gaseous BMe3(NHMe2), name: (dimethylamine)trimethylboron / ωB97M-V//ωB97X-D3(BJ) (remark: not checked against measurements) / vertical ionization potential 9.41 eV / adiabatic ionization energy (AIE) 8.19 eV
wurtzite aluminium nitride in P63mc, hexagonal, Sc_Al–V_Al pair, M_tot = 3 μ_B at q = 0, M_tot = 2 μ_B at q = -1 / HISS (remark: the spin is unsure; this method missed its lab check) / trap level E_t − E_v (0/-) 2.23 eV / trap depth E_c − E_t (0/-) 4.39 eV
amorphous Ga2O3, O atom (bonded to 3 Ga; 3.18 Å from the defect) at interstitial H (charge -1; as H on metal; nearest metals Ga at 1.5 Å, Ga at 2.5 Å, Ga at 2.8 Å, Ga at 3.2 Å and Ga at 3.4 Å) / LAK on r2SCAN geometries (remark: such values missed their lab check; a learned potential made the glass; usually not the lowest form at this charge) / ¹⁷O quadrupolar coupling constant C_Q 4.69 MHz
α-cristobalite SiO2(101) with 4.9 single silanols per nm², band of the symmetric W-F stretch of F bonded to W (one mode per cell) at the reacting site after the step O-SiMe3* + WF6 → O-WF5* + SiMe3F (earlier: SiMe3(NMe2) binds at O-H and loses NMe2 as HNMe2), 1.6 nm² cell / rev-vdW-DF2 (remark: the product may have lower forms) / bond length averaged over the stretching bonds 1.861 angstrom
amorphous Si3N4 with 4.3 NH2 and 4.3 NH per nm², band of the bend of NH bonded to Hf and two Si (the higher in wavenumber of 2 such; one mode per cell) at the reacting site after the step N-H* + Hf(NMe2)4 → N-Hf(NMe2)3* + HNMe2, 1.2 nm² cell / r2SCAN+rVV10 (remark: such values missed their lab check in r2SCAN+rVV10; one small patch, and a learned potential made the glass; the product may have lower forms) / band position (harmonic approximation) 1182 cm⁻¹ / harmonic frequency with H replaced by D 915 cm⁻¹
a-Ga-Zn-O (cation ratio Ga:Zn = 1:5), Zn atom (bonded to 4 O; 2.36 Å from the defect) at an O vacancy holding two H (charge 0; as two H on metals; the missing O was bonded to 4 Zn; nearest metals Zn at 2.0 Å, Zn at 2.1 Å, Zn at 2.4 Å, Zn at 2.8 Å and Zn at 2.9 Å) / HSE06 on r2SCAN geometries (remark: such values missed their lab check; a learned potential made the glass; includes a lasting rearrangement of the glass) / nuclear quadrupole coupling constant C_Q of ⁶⁷Zn 38.2 MHz
amorphous phase of In-Ga-Zn-O with 3:1:2 cation stoichiometry, O atom (bonded to 4 In; 2.58 Å from the defect) at interstitial H (charge +1; as a hydroxyl; nearest metals In at 2.5 Å, Ga at 2.5 Å, In at 2.6 Å, In at 2.7 Å and Zn at 2.8 Å) / r2SCAN (remark: such values missed their lab check; a learned potential made the glass) / ¹⁷O quadrupolar coupling constant C_Q -2.30 MHz / asymmetry η_Q of the quadrupole coupling tensor 0.70
a-In-Zn-O (cation ratio In:Zn = 2:1), O atom (bonded to 4 In at 2.12 to 2.34 Å), quenched structure 6, no defects / HSE06 on r2SCAN geometries (remark: such values missed their lab check; a learned potential made the glass) / ¹⁷O quadrupolar coupling constant C_Q -2.32 MHz
the aqueous cleavage of the Ge-H bond of Ge(GeH3)3-H (a cluster model of germanium) by NH2O⁻, 3 further explicit waters, etchant at 1 mol/L, direct path with no adduct / ωB97M-V/SMD//B3LYP-D4 (remark: this method missed its lab check) / electronic energy of the pre-reaction complex with respect to the separated reactants -32.0 kJ mol⁻¹ / electronic energy of the transition state relative to the separated reactants (Ge-O forms, Ge-H breaks and H transfer) 83.9 kJ/mol / electronic energy of the product complex relative to the isolated reactants -2.8 kJ mol⁻¹
the aqueous cleavage of the Ge-O bond of Ge(SiH3)3-OH (a cluster model of SiGe) by HCl, 3 further explicit waters, etchant at 1 mol/L, its parts already together, associative path / ωB97M-V/SMD//B3LYP-D4 (remark: this method missed its lab check) / Gibbs energy change ΔG for forming the prereaction complex from the separated reactants at 25 °C 8.3 kJ mol⁻¹ / relative Gibbs energy of TS1 (Ge-Cl formation, 25 °C, separated reactants taken as zero) 17.5 kJ mol⁻¹ / relative Gibbs energy of the intermediate adduct (25 °C, separated reactants taken as zero) -20.6 kJ mol⁻¹ / free energy of the product complex with respect to the isolated reactants at 25 °C -22.9 kJ mol⁻¹
Ir(111)-supported Bi6 cluster, lowest-energy structure found, unreacted with the surface / RPBE (remark: the same calculation in r2SCAN+rVV10 missed its lab check; a much lower form may have been missed; a larger cell may hold a lower, longer shape) / energy per atom to break the cluster up completely into isolated adatoms on the surface -0.28 eV / binding energy of one atom to the rest of the adsorbed cluster, relative to an isolated adatom (positive if bound) -0.65 eV / E_b = (E_slab + n E_atom − E_cluster/slab)/n 3.37 eV / ΔE of fission into supported clusters of size 4 and 2 -0.91 eV / ΔE of fission into supported clusters of size 3 and 3 -0.99 eV
monoclinic (P21/c) ZrO2 with La on 6.25% of the cation sites and Mo on 3.12% of the cation sites, stress-free, one quasi-random Zr29La2MoO64 cell / LDA (remark: not checked against measurements) / relative energy (polar Pca2_1 phase = 0) -18.6 meV per formula unit
amorphous phase of In-Ga-Zn-O with 4:1:1 cation stoichiometry, O atom (bonded to 2 In and 1 Zn; 2.88 Å from the defect) at an O vacancy holding one H (charge -1; as H on metal; the missing O was bonded to 4 In; nearest metals In at 1.8 Å, In at 2.1 Å, In at 2.5 Å, In at 2.5 Å and Ga at 3.4 Å) / LAK on r2SCAN geometries (remark: such values missed their lab check; a learned potential made the glass; it may ionize in a larger cell; metals trap two of the electrons, and in HSE06 such forms are almost never as stable as charge +1) / ¹⁷O quadrupolar coupling constant C_Q 4.25 MHz
bare NiSi (010) substrate (Pnma axes, b < a, c), surface Ni atom (bonded to H and 4 Si, and to B of the adsorbate; 0.2 Å above the adsorbate-free surface's top heavy atom) beside intact adsorbed BH3, adsorbed at an areal density of 0.89/nm² / r2SCAN+rVV10 (remark: the thin slab distorts; the surface is metastable, as it has a lower form) / Ni–H bond length 1.75 angstrom / smallest bond length d(Ni–Si) 2.23 angstrom / maximum Ni–Si bond length 2.35 angstrom / substrate–adsorbate bond distance d(Ni–B) 2.12 angstrom
clean Ta(110), reaction Me* → CH2* + H* (ligand's decomposition on a metal; following CH4 → Me* + H), surface supercell of 1.23 nm² / r2SCAN+rVV10 / d(C–H) at the TS (bond cleaved) 1.46 angstrom / lower bound on the imaginary mode frequency at the first-order saddle point 947 cm⁻¹
cathodic half-reaction converting [Ru(C2H6O7P2)(H2O)4]⁺ to neutral [Ru(C2H6O7P2)(H2O)4] in aqueous media, ligand, in any protonation state: 1-hydroxyethane-1,1-diphosphonate / ωB97M-V/SMD//B3LYP-D4 with 12 explicit outer waters (remark: the method's mean absolute error on like measurements is 0.19 V) / E°_red (vs. SHE) 0.16 V
Cl_O in amorphous Ga-Zn oxide (Ga:Zn = 1:1), O site, originally CN = 3 with r(O–Ga) = 1.84, 1.86 Å and r(O–Zn) = 1.94 Å / HISS (remark: a learned potential made the glass; not checked against measurements; one site in one model; includes a lasting rearrangement of the glass) / Fermi level, counted upwards from the conduction band minimum, at which the ion takes two electrons and parts into a neutral O vacancy and a distant ion (charge +1) -0.20 eV
Ga on Ru's site in amorphous Ru46W28N26, mean over sites / r2SCAN (remark: a learned potential made the glass) / Q_B(Ga) 0.53 e / V_B(Ga) 11.3 Å3 / m_Ga 0 Bohr magnetons / d_NN of Ga 2.13 angstrom
α-Ga2O3 (R-3c) with Ge at 6.25% of the Ga positions and a dopant density of 2.6 × 10²¹ /cm³, neutral dopants on a regular lattice, r2SCAN cell of the dopant-free crystal, SOC off / LAK on r2SCAN geometries (remark: the same calculation in HSE06 missed its lab check) / calculated change in E_g with doping (host-like valence edge to host-like conduction edge) -0.192 eV
hexagonal La2O3 in P-3m1, interstitial O, net spin 0 μB at charge +2 and 1 μB at charge +1, in a metastable form at charge +1 / HSE06 (remark: one charge is never the lowest (negative U); the host also self-traps holes; from an extrapolated curve; such barriers missed their lab check, and real ones can be far lower) / nonradiative hole capture barrier in the Marcus approximation, charge state +1 before capture 0.31 eV
SiO2 on strained Si0.75Ge0.25(110) lattice-matched in plane to Si, Si atom (bonded to 1 F at 1.58 Å and 3 O at 1.60 to 1.61 Å; bonded to the added F; 5.9 Å into the amorphous SiO2 from the interface) at an O dangling bond (backed by one Si) with F in place of the O (charge 0; 5.8 Å into the amorphous SiO2 from the interface) in a stack / PBEsol ΔSCF on HSE06 geometries (remark: atoms' shifts narrowly missed their lab check; one small model of the interface; the frozen core made Si's shifts 12% too large in test molecules; includes this model's interface dipole) / Si 2p CLS vs. the mean BE in the defect-free Si0.75Ge0.25 interior 3.95 eV / initial-state component of the Si 2p binding-energy shift, referenced to the average peak position inside the pristine Si0.75Ge0.25 1.38 eV / ΔE_B(Si 2p), final-state component, referred to the average line inside the Si0.75Ge0.25 in the defect-free structure 2.57 eV
amorphous In-Ga-Zn oxide (In:Ga:Zn = 1:4:1), O atom (bonded to 2 In and 2 Ga at 1.85 to 2.20 Å), defect-free, quenched sample 6 / HSE06 on r2SCAN geometries (remark: such values missed their lab check; a learned potential made the glass) / ¹⁷O quadrupolar coupling constant C_Q 3.75 MHz
aqueous cleavage of the Sn-O bond of Sn(CH3)(OH)2-OSn(OH)2CH3 (a cluster model of a tin-oxo resist) by water, pure-water hydrolysis, 3 explicit water molecules added / ωB97M-V/SMD//B3LYP-D4 (remark: this method missed its lab check; the metal has fewer neighbors than in many solids, so may react far more easily than its film; the metal may hold too few waters; ωB97M-V's barriers on metals are below measured ones; forms with a further bridge, which can be much lower, were left out) / gas-phase electronic energy component of the Gibbs free energy of activation at 25 °C 33.4 kJ mol⁻¹ / ΔΔG‡_solv (continuum model, 25 °C) -12.7 kJ mol⁻¹ / ZPE part of the Gibbs barrier (25 °C) -2.9 kJ mol⁻¹ / thermal enthalpy contribution to ΔG‡ at 25 °C -2.3 kJ mol⁻¹ / entropic barrier −TΔS‡ at 25 °C 4.2 kJ mol⁻¹
ferroelectric orthorhombic (Pca2_1) Hf0.5Zr0.5O2(111) sandwiched between short-circuited Ir(111) electrodes, 6 cation planes thick, ordered alloy, fcc Ir strained to fit the film, abrupt single-domain model, polarization counted from cubic fluorite, polarized from bottom to top, with one O vacancy just above cation plane 5 from the bottom (by its place in the cubic fluorite), on a site that is threefold in the bulk, one per 45 Å², neutral cell / PBEsol with a finer k-mesh on r2SCAN+rVV10 geometries (remark: not checked against measurements; the vacancy moved to another sort of site, and these values are for that one) / vacancy formation energy E_f (O2 reference at 0 K, no correction) 3.10 eV